Calculated properties

GaN, defect pair of a beryllium-for-gallium substitution and the nitrogen vacancy, charge +1, spin 1/2, about C3v symmetry, nucleus: Ga with 4 N at 1.94 to 1.95 Å, 3.22 Å from the atom with the most spin by r2SCAN on HSE06 geometries (remark: this charge is never the stable one) => quadrupole coupling eQVzz/h of ⁶⁹Ga -3.43 MHz, net spin on the atom (in its Voronoi cell) 0.002 electrons
glassy InGaZnO4, Zn atom (bonded to 4 O; 3.71 Å from the defect) at an O vacancy holding one H (charge -1; as H on metal; the missing O was bonded to 3 In and 1 Zn; nearest metals In at 2.1 Å, In at 2.1 Å, In at 2.4 Å, Zn at 2.4 Å and Zn at 3.0 Å) by DFT-r2SCAN (remark: not checked against measurements; a learned potential made the glass; it may ionize in a larger cell; metals trap two of the electrons, and in HSE06 such forms are almost never as stable as charge +1; without the cell's charged background, about 0.2 eV higher per unit of positive charge; with the core hole its sign may differ) => initial-state Zn 1s binding-energy shift (relative to its element's mean in the defect-free film) -0.33 eV, initial-state Zn 1s binding-energy shift (relative to the same atom without the defect) 0.18 eV
Si-CH3-capped amorphous SiO2 with 4.1 groups per nm², one impact of a neutral 5 eV H atom, along the normal, aimed 0.1 Å from the highest Si atom, closest distance of the line 1.28 Å to H 1.7 Å above the top and 1.40 Å to C 0.8 Å above the top, with the slab at 0 K, depths taken from the host's highest atom, positive beneath, negative above by r2SCAN molecular dynamics (remark: one trajectory, not a mean; a learned potential made the glass) => gain in potential energy (at 0.3 fs) -0.01 eV, gain in potential energy (at 2.3 fs) -0.01 eV, gain in potential energy (at 4.4 fs) 0.03 eV, gain in potential energy (at 6.4 fs) 0.26 eV, gain in potential energy (at 8.5 fs) 0.77 eV, gain in potential energy (at 10.7 fs) 1.33 eV
Si dangling bond (backed by three Si) with P in place of the Si near the interface of nitrided SiO2 on Si(001), 1.4 Å deep in Si, measured from interface 1 by DFT-HSE06 (remark: one site in one model; shallow levels aren't counted) => stable charge across the gap of Si 0.00 e
a-SiOC (9 at.% C, H-free, Si42C10O64 supercell), reaction Si-C + CH3OH → Si-OCH3 + H-C of one molecule with one Si-C bond, attack at Si bearing 3 O and 1 C, at one 1.94 Å bond selected for a low-energy TS, leaving C attached to 4 Si with its other bonds at 106°, 110° and 114° to this one by r2SCAN on r2SCAN+rVV10 geometries (remark: barely checked against measurements; the glass is a bond-switching model; probably about 0.2 eV too low, to judge by coupled cluster on molecules) => transition-state energy (relative to the free gas and the empty glass) 0.63 eV, activation barrier (from the molecule's lowest state beside the bond) 0.99 eV
amorphous In-Zn mixed oxide with a molar In-to-Zn ratio of 1:3, O atom (bonded to 4 Zn; 2.69 Å from the defect) at interstitial H (charge +1; as a hydroxyl; nearest metals Zn at 2.3 Å, Zn at 2.5 Å, Zn at 2.5 Å, Zn at 2.5 Å and In at 2.6 Å) by DFT-r2SCAN (remark: not checked against measurements; a learned potential made the glass; without the cell's charged background, about 0.2 eV higher per unit of positive charge; with the core hole its sign may differ) => initial-state O 1s binding-energy shift (relative to its element's mean in the defect-free film) -0.15 eV, initial-state O 1s binding-energy shift (relative to the same atom without the defect) 0.10 eV
corundum (Al2O3), defect pair of a carbon-for-aluminum substitution and an yttrium-for-aluminum substitution, charge +2, spin 1/2, about C1 symmetry, nucleus: Al with 6 O at 1.82 to 2.00 Å, 1.82 Å from the atom with the most spin by r2SCAN on HSE06 geometries (remark: the isotropic part lacks core polarization) => isotropic ²⁷Al hyperfine coupling a -25.1 MHz, axial ²⁷Al hyperfine coupling b (A∥ = a + 2b) 1.42 MHz
homogeneous gas reaction of Pt(CH2CHCH2)2 with N2O yielding PtO(CH2CHCH2)2 and N2 by transfer of an oxygen atom by ωB97M-V//ωB97X-D3(BJ) (remark: this method missed its lab check on activation energies; a far lower saddle may exist) => activation enthalpy at 298 K (from separated reactants, singlet path) 196.8 kJ/mol
interstitial H in amorphous In-W oxide (In:W = 5:1), charge -1, as a hydroxyl whose O is bonded to In at 2.09 Å, In at 2.27 Å, In at 2.49 Å, with the next O 1.97 Å from H by DFT-r2SCAN (remark: a learned potential made the glass; this method's wavenumbers just missed their lab check) => harmonic O-H stretch wavenumber 3544 cm-1, O-H bond length 0.976 Å, Bader charge of H 0.61 e
bare m-HfO2(-111) surface, O atom (bonded to C, and to Hf of the surface) of intact adsorbed CF3COOH, surface concentration Γ = 0.76 nm⁻² by r2SCAN on r2SCAN+rVV10 geometries (remark: at best metastable, as a reacted form is lower; a bond of the surface opens) => Bader charge of O (ground state) -1.27 e, Bader charge of O (with the core hole, counting its charge) -0.72 e, adsorbate's gain of Bader electrons with the core hole (which overstates the charge transfer) 0.32
gas-phase oxidative addition CuCp + CH3OH → CuH(CH3O)Cp by CCSD(T)//ωB97X-D3(BJ) (remark: the same calculation in ωB97M-V missed its lab check on transition metals' reaction enthalpies; a species has a lower, rearranged form) => reaction enthalpy at 298 K 41.4 kJ/mol
molybdenum-doped In2O3 (Ia-3) containing 4.8×10²⁰ cm⁻³ of substitutional Mo_In (1.56% of that sublattice), neutral dopant in a periodic supercell, site coordinated by 6 O, undoped r2SCAN lattice parameters, site symmetry -3, without SOC by LAK on r2SCAN geometries (remark: not checked against measurements; another form is close in energy, and other methods may prefer it; dopant states pin the Fermi level, so the carrier count is an estimate) => mean energy of the minority-spin Mo d level in the conduction band (above the valence band edge) 5.25 eV, bottom of the minority-spin Mo d level in the conduction band (above the valence band edge) 5.01 eV, top of the minority-spin Mo d level in the conduction band (above the valence band edge) 5.50 eV, filling of the minority-spin Mo d level in the conduction band 0.0 %, share on Mo of the minority-spin Mo d level in the conduction band 49 %
Al3O3N with an amorphous structure, reaction Al-N + H2 → Al-H + H-N of one molecule with one Al-N bond, at one 2.04 Å bond picked for a low transition state, with the attacked Al bonded to 1 O and 3 N, and the leaving N to 4 Al at angles of 107°, 110° and 112° to the bond, before the molecule comes by r2SCAN+rVV10 (remark: a learned potential made the glass) => Bader charge of the attacked Al 2.42 e, Bader charge of the leaving N -2.37 e
outward diffusion of F at the Sc-terminated ScSi(010) surface, axes c < a < b, the most weakly bound atom of an adsorbed layer of 10.3 F atoms/nm² (6 per cell), with the others left on the surface, from its most stable site 2.15 to 4.3 Å deep to that up to 2.15 Å deep by RPBE on rescaled rev-vdW-DF2 geometries (remark: not checked against measurements; a whole plane shifted sideways, so it may depend on the slab's size; the saddle leads to a state with a displaced host atom; the saddle leads to a state with another adatom moved) => overall barrier (without zero-point energy) 0.88 eV
tetragonal BaTiO3 (space group P4mm, tetragonal), strontium-for-titanium substitution by DFT-r2SCAN (remark: the perfect host is probably unstable at 0 K) => Bader charge of the Sr atom (defect charge 0) 1.55 e, Bader charge of the Sr atom (defect charge -2) 1.52 e
SiH2Cl2 adsorbed on the clean NiO(100) surface, molecular adsorption, coverage 0.73 nm⁻² by r2SCAN+rVV10 (remark: no Hubbard U) => shortest bond from adsorbate Cl to surface Ni 2.33 Å, shortest bond from adsorbate Si to surface O 1.68 Å, largest change in Si-Cl bond length on adsorption 0.279 Å, largest change in Si-H bond length on adsorption 0.003 Å
oxygen-vacancy–hydrogen complex near the interface of an amorphous La2O3 film on amorphous SiO2, at a depth of 0.3 Å in amorphous SiO2 from interface 1 by DFT-HSE06 (remark: one site in one model; shallow levels aren't counted; the passivant doesn't stay bonded at the defect; includes a wider rearrangement of the stack; its depth differs with its charge) => stable charge with the Fermi level at the VBM of amorphous La2O3 3 e, stable charge with the Fermi level at the CBM of amorphous La2O3 -1 e
HfF4(100) slab, ligand transfer F* + SiBr4 → Br* + SiFBr3, which hands Br to a top Hf atom (originally bonded to 6 F), 1.52 nm² supercell by r2SCAN+rVV10 (remark: not checked against measurements; the product has a lower form) => reaction energy (from the separated reactants to the separated products) 0.06 eV, desorption energy of the gaseous product 0.82 eV
intermediate 1 in the scission of the Si-Ge bond of SiGe (cluster model Si(OH)3-GeH3) by the NH2O⁻ anion in an aqueous medium, 3 further explicit waters, etchant at 1 mol/L, associative path; at this point: adduct by B3LYP-D4/C-PCM => Si-Ge distance (bond to the leaving group) 2.418 Å
beta-Si3N4, defect pair of a hafnium-for-silicon substitution and a silicon antisite on the nitrogen site, lowest-energy configuration for each charge state by DFT-HSE06 (remark: the supercell may bias an open shell's anisotropy; not checked against measurements) => lowest principal value of the elastic dipole (positive if it expands the crystal) (charge 0) 14.9 eV, middle principal value of the elastic dipole (positive if it expands the crystal) (charge 0) 18.0 eV, highest principal value of the elastic dipole (positive if it expands the crystal) (charge 0) 34.9 eV
amorphous In-Ga mixed oxide with a molar In-to-Ga ratio of 3:1, In atom (bonded to 6 O; 3.66 Å from the defect) at interstitial H (charge +1; as a hydroxyl; nearest metals Ga at 2.5 Å, In at 2.6 Å, In at 2.9 Å, In at 3.0 Å and In at 3.1 Å) by DFT-r2SCAN (remark: such values missed their lab check, which had only other elements; a learned potential made the glass; the sign means little, as η is near 1) => quadrupole coupling C_Q of ¹¹⁵In -334 MHz, field-gradient asymmetry η 0.90
amorphous In-Zn mixed oxide with a molar In-to-Zn ratio of 2:1, O atom (neighbours Zn at 2.05 Å (which has 5 O), In at 2.09 Å (6 O), Zn at 2.10 Å (5 O), In at 2.13 Å (6 O)), quenched sample no. 1, free of defects, convolved with a 1 eV broadening function, energies calibrated on the observed peak of ZnO by LAK with a full core hole on r2SCAN geometries (remark: not checked against measurements; a learned potential made the glass) => peak cross-section of the O K-edge absorption (1st of 3 peaks) 0.99 Mb, peak cross-section of the O K-edge absorption (2nd of 3 peaks) 0.80 Mb, peak cross-section of the O K-edge absorption (3rd of 3 peaks) 0.66 Mb
aqueous reaction of water with the InAs model cluster In(OH)2(H2O)-AsH2 that breaks the In–As bond, microsolvated by 3 additional waters, hydrolysis in pure water by DLPNO-CCSD(T)/CBS//B3LYP-D4 plus ωB97M-V/SMD solvation (remark: this method missed its lab check; includes the metal's uptake of water; the metal may hold too few waters) => Gibbs energy of the reactant complex relative to the separated reactants (25 °C) -0.4 kJ/mol, Gibbs energy of the second transition state relative to the separated reactants (In-As breaks, 25 °C) 52.8 kJ/mol, Gibbs energy of the product complex relative to the separated reactants (25 °C) 41.1 kJ/mol
TiSi (space group Pnma, orthorhombic), (001) slab, FeB-type (b shortest, a longest axis), 20.0 Å slab, 1 × 1 relaxation cell, cut through a 1.28 Å gap between atomic planes, Ti outermost on each side, the Ti atom 2.46 Å deeper than the outermost atom by DFT-r2SCAN => outward displacement from the bulk site -0.03 Å, lateral displacement from the bulk site 0.01 Å, Bader charge 1.22 e, shortest Ti-Si distance 2.573 Å